{"compound": "TaMo₂MnRu₂", "space_group": "I4/mmm", "method": "PBEsol", "θD from the mean sound velocity [K]": 339.0}
{"compound": "Sr₃SSe₂", "space_group": "Immm", "method": "PBEsol", "bulk modulus B0 [GPa]": 48}
{"compound": "Pb₃Zr₂TiO₉", "space_group": "P3m1", "system": "neutral antisite titanium on the lead sublattice (Ti_Pb) (site 2 of 3), 30 atoms/cell", "method": "r2SCAN", "remark": "doubtful", "maximum spin magnetic moment on a single atom [μB]": 1.051}
{"compound": "(112̄0) Rb₂LiAlF₆ surface", "space_group": "P3̄m1", "system": "5.9 Å thick film", "method": "PBEsol", "γ_surf [J m⁻²]": 0.25}
{"compound": "Rh₂Ga₂Ge", "space_group": "P3̄m1", "system": "aluminum-on-gallium substitution (Al_Ga), 1/12 substitution", "method": "r2SCAN", "substitutional energy [eV]": -0.58}
{"compound": "La₂Pt₄AuSn₃", "space_group": "P4̄m2", "method": "TM", "density of states N(E) averaged over approximately EF ± 0.4 eV [states/eV per atom]": 0.602}
{"compound": "1T-platinum ditelluride", "system": "lutetium-on-platinum substitution (Lu_Pt), 1/9 substitution", "method": "LDA", "density of states N(E) averaged over approximately EF ± 0.4 eV [states/eV per atom]": 0.410}
{"compound": "Cu2ZnSiS3Se", "space_group": "Cm", "system": "(010) surface, 14.8 Å film", "method": "r2SCAN", "γ_surf [J m⁻²]": 0.60}
{"compound": "KTaO3", "space_group": "Pm-3m", "method": "GW (G0W0 from HSE06)", "calculated largest spacing between adjacent energy levels near the Fermi level [eV]": 3.308, "calculated HOMO-LUMO gap [eV]": 3.308, "expt.": "band gap = 3.5 eV (perovskite, approximate)"}
{"compound": "Ti4Nb3", "space_group": "I4/mmm", "system": "(110) surface, 9.2 Å film", "method": "HSE06", "work function Φ [eV]": 4.65}
{"compound": "In₂Al₆AsSb₇", "space_group": "P3m1", "system": "lead-on-indium substitution (Pb_In) (next to 3 As and 1 Sb), 1/6 substitution", "method": "PET-OMat-S+D3(BJ) (machine-learned potential)", "substitutional energy [eV]": 0.98}
{"compound": "Ac₄Ag₄O₄SeS₃", "space_group": "I4mm", "method": "PBEsol", "directional harmonic mean hole mass ⟨1/mh*⟩⁻¹ [m_e]": 0.441}